With B3LYP-D4/C-PCM, we obtain for the second intermediate in the aqueous cleavage of the Si-O bond of Si(OH)F2-OSi(OH)3 (a cluster model of SiO2) by water (3 further explicit waters, in pure water, associative path; at this point: adduct) a Si-O distance (bond to the leaving group) of 1.661 Å.

Calculations on Cu on C's site in C in Fd-3m (charge -1, spin 1, about C2v symmetry, nucleus: Cu with 8 C at 1.76 to 2.49 Å, part of the defect and with the most spin) with DD-PBE0 on HSE06 geometries (remark: transition-metal guests' couplings missed their lab check; much of the isotropic part may be the PAW potential's error; the orbital term is left out, and may be large) yield an isotropic ⁶³Cu hyperfine coupling a of -90.6 MHz.

With r²SCAN-D4//ωB97X-D3(BJ), we obtain for the gas-phase dissociative ionization e⁻ + Ir(C5Me5)(CO)2 → Ir(CO)2⁺ + C5Me5 + 2 e⁻ (remark: not checked against measurements; a ground state's spin is unsure) a thermochemical threshold energy at 0 K of 12.58 eV.

With r²SCAN+rVV10, we obtain for the reaction SiCl4 → SiCl3* + Cl* on clean p(2×2)-reconstructed Si(100) surface with asymmetric dimers (1.18 nm² periodic slab model) (remark: the path was followed in a higher electronic state) a length of the new Si-Si bond in the product of 2.33 Å and a length of the new Cl-Si bond in the product of 2.08 Å.

With GGA-PBEsol, we obtain for off-center C on Si's site in Ru2Si in Pnma (remark: not checked against measurements) a formation energy relative to that of C's most stable site (extreme Ru-rich limit, where a native defect costs no energy) of 0.28 eV, a formation energy relative to that of C's most stable site (extreme Si-rich limit, where a native defect costs no energy) of 1.64 eV and a formation energy relative to that of C's most stable site (chemical potentials midway between their two extremes) of 0.96 eV.

With r²SCAN+rVV10, we obtain for the reaction B-O + H2O → B-OH + H-O of one molecule with one B-O bond in Si28B6P4O75 glass (a borophosphosilicate with Si, B and P in the atomic proportions 14:3:2) (for one 1.37 Å B–O bond chosen for a low-energy transition state, attacked B bonded to 3 O, leaving O bonded to 1 B and 1 Si with a bond angle of 123°) (remark: this method missed its lab check on reaction energies; the glass is a bond-switching model; other bonds change too) a reaction energy (from the free gas and the empty glass, negative if favourable) of -0.41 eV.

Calculations on a 5-layer stack of MoS2 in AbA BcB CaC AcA CaC stacking (anion positions in capital letters, lowest atomic plane first) with r²SCAN+rVV10 (remark: not checked against measurements) yield an interlayer binding energy (per interface) of 22.25 meV/Å², an electrostatic potential step (vacuum above minus below) of -112.7 mV and an out-of-plane 2D polarization (positive upward) of -0.998 pC/m.

With r²SCAN+rVV10, we obtain for wurtzite GaN co-doped with Zn (16.7% of cation sites) and Ti (16.7% of cation sites) (zero stress, single Ga32Zn8Ti8N48 SQS, homogeneous polarization switching via the nonpolar h-BN-like phase) (remark: not checked against measurements) a switching barrier of 305.4 meV per formula unit, an energy of the reversed state relative to the start, with the dopants left in place of -0.3 meV per formula unit and a spontaneous polarization (half the charge switched along c) of 130.1 μC/cm².

With r²SCAN, we obtain for nitrogen substituting for oxygen in amorphous gallium zinc oxide with Ga:Zn = 2:1 (O site, d(Ga–O) = 1.84, 1.86, 1.89 Å in the defect-free cell) (remark: a learned potential made the glass; not checked against measurements, and a related check on crystals missed; a single hole may be bound too weakly; one site in one model) an effective correlation energy U of 0.67 eV.

Calculations on the gas-phase reaction ReEt(CO)5 → Re(CO)5 + Et with a collision-limit estimate on ωB97M(2)//PBE0-D3(BJ) (remark: not checked against measurements) yield a log10 of an upper bound on the high-pressure rate constant in s⁻¹ (200 °C) of -6.4, a log10 of an upper bound on the high-pressure rate constant in s⁻¹ (300 °C) of -1.9 and a log10 of an upper bound on the high-pressure rate constant in s⁻¹ (400 °C) of 1.2.

Calculations on an H atom (of a hydroxyl; nearest O at 0.979 and 1.67 Å; its O has Zn at 1.94 Å (which has 4 O), In at 2.06 Å (5 O)) at interstitial H (charge +1; as a hydroxyl; nearest metals Zn at 2.5 Å, Zn at 2.5 Å, Zn at 2.5 Å, In at 2.6 Å and In at 2.7 Å) in a-InGaZnO (In:Ga:Zn = 2:1:2) with HSE06 on r²SCAN geometries (remark: such values missed their lab check, which had only other elements; a learned potential made the glass; the structure isn't a minimum in HSE06) yield a quadrupole coupling C_Q of ²H of 0.242 MHz and a field-gradient asymmetry η of 0.05.

With rev-vdW-DF2//r²SCAN+rVV10, we obtain for the etch step (*O)3Si(OH) + HF(g) + HF(g) → (*O)3SiF + HF(g) + H2O(g) (HF replacing OH, with a second HF as the proton's relay) on α-quartz SiO2(10-10) with 7.6 vicinal silanols per nm² (lateral cell size: 1.31 nm²) (remark: r2SCAN+rVV10 missed its lab check on barriers) an activation barrier (from the adsorbed state) of 1.02 eV, a transition-state energy (relative to the separated reactants) of -0.09 eV, a reverse barrier (from the adsorbed products) of 0.82 eV and an overall barrier (largest rise from any state to a later one, desorption included) of 1.18 eV.

Calculations on an O vacancy near the interface of Al2O3 on 4H-SiC(0001) (3.1 Å into the amorphous Al2O3 from interface 2, the C face, (000-1), of 4H-SiC against Al2O3, at a site bonded to 3 Al, Fermi level at the VBM of 4H-SiC, against O2 molecules) with HISS (remark: one site in one model; a nearby site is lower; a lower state of another sort isn't counted; not checked against measurements) yield a formation energy (charge 0) of 5.95 eV.

With HISS, we obtain for H_i at the SiO2/GaN interface for both polarities of GaN (N-face (000-1) GaN/SiO2 interface 2, 4.8 Å on the GaN side, bonded to 1 N in charge state +1, to 3 Ga in charge state -1) (remark: one site in one model; shallow levels aren't counted) a stable charge with the Fermi level at the VBM of GaN of 1 e and a stable charge with the Fermi level at the CBM of GaN of -1 e.

Calculations on the reaction N (adatom) + P (top layer) → N (top layer) + P (adatom) (an adatom's exchange into the top layer) on clean InP(110) (1.47 nm² cell) with transition-state theory on RPBE//r²SCAN+rVV10 (remark: not checked against measurements; its electronic state is in doubt) yield a log10 of the rate constant of crossing the barrier in s⁻¹ (from an intermediate, 400 °C) of -0.6, a log10 of the rate constant of crossing the barrier in s⁻¹ (from an intermediate, 550 °C) of 1.9 and a log10 of the rate constant of crossing the barrier in s⁻¹ (from an intermediate, 700 °C) of 3.6.

With r²SCAN, we obtain for β-Ga2O3 (space group C2/m) doped with 1.6×10²¹ cm⁻³ Ta (4.17% substitution on the Ga sublattice) (ordered neutral dopants, site CN = 6 (O neighbors), undoped-host lattice (r2SCAN), w/o SOC) (remark: the same calculation in HSE06 missed its lab check) a calculated change in the band gap (undoped host with as many electrons in jellium) of -0.020 eV, a rise of the absorption edge (undoped host with as many electrons in jellium) of 1.356 eV, an optical effective mass (undoped host with as many electrons in jellium) of 0.483 m_e and a unscreened plasma energy (undoped host with as many electrons in jellium) of 2.13 eV.

With ωB97M(2)//PBE0-D3(BJ), we obtain for the gas-phase reaction SiBr2(CH3)2 → SiBr(CH3)2 + Br (remark: not checked against measurements) a reaction enthalpy at 298 K of 407.7 kJ/mol.

With r²SCAN with semicore states, we obtain for a Ga atom (bonded to 4 O at 1.82 to 1.94 Å) in a-InGaZnO (In:Ga:Zn = 2:1:1) (defect-free quenched configuration #1) (remark: such values missed their lab check; a learned potential made the glass; the sign means little, as η is near 1) a quadrupole coupling C_Q of ⁷¹Ga of -17.3 MHz.

Calculations on N on O's site in amorphous In-Ga-Zn oxide (In:Ga:Zn = 2:3:1) (at an O site originally bonded to Ga at 1.84 Å, Ga at 1.87 Å, In at 2.07 Å) with r²SCAN (remark: a learned potential made the glass; not checked against measurements, and a related check on crystals missed; the RPA puts such levels lower in energy; one site in one model) yield a transition level below conduction band (+1/-1) of 1.09 eV.

Calculations on Si substituting for Al (SiAl) in rhombohedral AlLaO3 in #167 with HSE (remark: a further charge may be stable; this method missed its lab check) yield a highest stable charge of 1 e and a lowest stable charge of 0.00 e.

With r²SCAN + a Boltzmann size-effect model, we obtain for LiAg2Ge in Fm-3m ((110) top surface, current in that plane and perpendicular to [1-10], single crystal with fully diffuse surfaces) (remark: not checked against measurements; its bulk resistivity comes from a calculation that missed its lab check; the phonons aren't converged) a square-wire resistivity at 295 K (5 nm wide) of 37.4 μΩ cm, a square-wire resistivity at 295 K (10 nm wide) of 25.1 μΩ cm and a square-wire resistivity at 295 K (20 nm wide) of 19.0 μΩ cm.

Calculations on interstitial O in InGaZnO4 in P2/m (Ga and Zn ordered in rows, charge +1, spin 1/2, about Cs symmetry, nucleus: In with 6 O at 2.14 to 2.26 Å, 5.71 Å from the atom with the most spin, mean of 2 alike) with DD-PBE0 on HSE06 geometries (remark: the state is in doubt) yield a quadrupole coupling eQVzz/h of ¹¹⁵In of 198 MHz and a net spin on the atom (in its Voronoi cell) of 0.000 electrons.

Calculations on Mg interstitial migration in monoclinic HfO2 (path: the lowest for long-range travel within one plane, charge +2) with HSE (remark: a rival form or path lies close; not checked against measurements) yield a migration volume (positive if pressure raises the barrier) of 11.7 Å³, a slope of the migration barrier with tensile biaxial strain in the (001) plane of -119 meV/% and a slope of the migration barrier with tensile strain under uniaxial stress along [100] of -62 meV/%.

With r²SCAN+rVV10, we obtain for the reaction Al-O + CH3OH → Al-OCH3 + H-O of one molecule with one Al-O bond in Al2O3 glass (product, from one representative scissile bond (1.77 Å) with the attacked Al centre bound to 5 O and the leaving-group O bound to 3 Al at 127° and 130° to the scissile bond) (remark: a learned potential made the glass; other bonds change too; the molecule splits at another bond first) a Bader charge of the attacked Al of 2.49 e, a Bader charge of the leaving O of -1.48 e, a Bader charge of the molecule's O of -1.43 e and a Bader charge of the transferred H of 0.63 e.

Calculations on neodymium-doped wurtzite AlN (4.17% of cation sites) (zero pressure, one Al46Nd2N48 SQS) with r²SCAN yield a static permittivity perpendicular to c (at fixed strain) of 8.38 and a static permittivity along c (at fixed strain) of 9.91.

Calculations on interstitial H near the interface of SiO2 on the polar faces of 4H-SiC (4.7 Å into the 4H-SiC from interface 2, the C face, (000-1), of 4H-SiC against SiO2, bonded to 1 C + 1 Si at charge +1, bonded to 3 Si at charge -1) with HSE (remark: one site in one model; a metastable level; this method missed its lab check) yield a transition level above valence band of 4H-SiC (+1/0) of 2.36 eV, a transition level below conduction band of 4H-SiC (+1/0) of 0.77 eV, a transition level above valence band of amorphous SiO2 (+1/0) of 4.78 eV, a transition level below conduction band of amorphous SiO2 (+1/0) of 2.69 eV, a transition level above valence band of 4H-SiC (0/-1) of 1.23 eV and a transition level below conduction band of 4H-SiC (0/-1) of 1.90 eV.

With HSE06 (partly with r²SCAN force constants) + T-matrix and Boltzmann transport, we obtain for Cl substituting for N (ClN) in c-BN (q = +1, S = 1/2, n_def = 1 × 10²⁰ cm⁻³, no scattering by free electrons or holes) (remark: the same calculation in r2SCAN missed its lab check on dopants that give free carriers; the defect's scattering is probably a little low; leaves out scattering by the defect's spin or reorientation) a mean phonon-defect scattering rate from the force-constant change alone (3 THz) of 0.069 ns⁻¹, a mean phonon-defect scattering rate from the force-constant change alone (4 THz) of 0.23 ns⁻¹, a mean phonon-defect scattering rate from the force-constant change alone (6 THz) of 1.3 ns⁻¹, a mean phonon-defect scattering rate from the force-constant change alone (8 THz) of 4.9 ns⁻¹, a mean phonon-defect scattering rate from the force-constant change alone (12 THz) of 39 ns⁻¹ and a mean phonon-defect scattering rate from the force-constant change alone (16 THz) of 130 ns⁻¹.

With PBEsol on rescaled r²SCAN geometries, we obtain for a free-standing 1.73 nm diameter [111] nanowire of Nb in Im-3m (37 atoms per repeat) (remark: functionals differ widely on its moments; its moments gain little, and may vanish with more k-points) a density of states at the Fermi level of 1.20 states/(eV atom).

With RPBE, we obtain for Mn at the fcc Ir Σ5 (310)[001] symmetric tilt GB (one solute per 0.94 nm² of boundary area) (remark: only its sign in r2SCAN was checked against measurements) a Rice-Wang change in the work of separation per solute atom (negative if embrittling) (solute left where the cleavage finds it) of 0.08 eV.

With r²SCAN with HSE06 band edges + a hydrogenic model with r²SCAN's band mass, we obtain for Be substituting for Al (BeAl) in AlAs (remark: this method missed its lab check) a transition level above valence band (0/-1) of 0.10 eV and a transition level below conduction band (0/-1) of 1.99 eV.

Calculations on scandium-doped wurtzite AlN (33.3% of cation sites) ((0001) film, biaxial strain ε = +1%, one Al32Sc16N48 quasirandom cell, no domain walls) with r²SCAN+rVV10 (remark: not checked against measurements) yield a piezoelectric constant d33,f of a clamped film (along its normal) of 15.72 pm/V.

With rev-vdW-DF2, we obtain for the reaction H2O* + O* → 2 OH* on Ni-terminated δ-Ni2Si(100) (axes b < a < c) (remark: this method missed its lab check) an activation barrier from the separately adsorbed reactants of 0.33 eV.